Computed values

- Ag2CuSbS4 in #121: DFT (r2SCAN) formation energy from the elements -0.20 eV/atom